YSi (space group Cmcm) was studied in r²SCAN, where its energy of formation equals -0.87 eV per atom.

Within r2SCAN+rVV10, Be2Cu3B3Te8 (space group P-4) is found to have a net moment of 0.00 μB per atom.

RhAcAsO (space group P4/nmm) was studied in r²SCAN, where its bulk modulus equals 95 GPa.

Ga2ZrSn4O13 (space group P2/m) was studied in the study of doping limits (r2SCAN, against HSE06's band edges), where its p-type doping limit above the valence-band top equals 2.51 eV.

LaAgTe2 (space group R-3m) was studied in r2SCAN+rVV10, where its energy of formation equals -0.98 eV per atom.

Within r²SCAN, NbHfO4 (space group I-4m2) is found to have a density of 6.75 g/cm³, an energy above competing phases of 115 meV/atom and a cohesive energy of 7.22 eV/atom.

Within r2SCAN (on a learned potential's structures, which DFT didn't relax again where its forces were small, with any size correction from that potential's own relaxations), BeHfSi (space group P63/mmc) (ion: H, by: interstitial, directions: 1) is found to have a migration barrier for interstitial H along the easiest path of 0.5 eV.

FeWB2 (space group Pmc21) was studied in r²SCAN, where its density equals 11.60 g/cm³ and its states at Fermi level equals 0.44 per eV per atom.

Within r²SCAN, ZrScC (space group R-3m) is found to have a volume of 17.4 Å³ per atom.

AlSe (space group P63/mmc) (element: Se) was studied in r2SCAN+rVV10, where its energy of a vacancy of Se in a face equals 3.68 eV.

Within r²SCAN, the (110) surface of MnAs2 (space group Pa-3) is found to have a surface energy of 0.84 J/m².

Within r²SCAN, the ScGe(101) surface (space group Cmcm) is found to have a work function of 4.10 eV.

Pt6La4O19 (space group P-3m1) was studied in r²SCAN, where its density equals 8.35 g/cm³, its energy above competing phases equals 160 meV/atom, its cohesive energy equals 5.20 eV/atom and its states at Fermi level equals 0.19 per eV per atom.

the Sc2GeSe(101) surface (space group I41/amd) was studied in r²SCAN, where its surface energy equals 0.95 J/m².

Within r²SCAN, HfS (space group Fm-3m) is found to have a bulk modulus of 156 GPa.

Within r²SCAN, Au5Rb (space group P6/mmm) is found to have a shear modulus of 27 GPa and a Young's modulus of 74 GPa.